Calculated properties

PET-OMAD-S+D3(BJ) (machine-learned potential) predicts that TiSn3S5Se3 (No. 156) has an elastic stiffness c44 of 15.36 GPa and a ν_H of 0.258.
PET-OMat-S (machine-learned potential) gives hexagonal La2O3 (P-3m1) an elastic stiffness c44 of 54.99 GPa, a ν_H of 0.356, a longitudinal sound velocity v_l (polycrystalline) of 4.979 km/s, a polycrystalline transverse sound velocity of 2.355 km/s and an elastic-constant Debye temperature T_D of 309.4 K. In experiments on La2O3 (P-3m1), the Debye temperature is 433 K.